At the r²SCAN+rVV10 level, BaZnOS [Cmcm] shows a shear modulus of 41 GPa and a Young's modulus of elasticity of 103 GPa.

At the HSE06 level, Tl3BO3 [P63/m] shows a bulk modulus K at the HSE06 level of 22 GPa, a HSE06 shear modulus G of 12 GPa and a Young's modulus calculated with HSE06 of 30 GPa.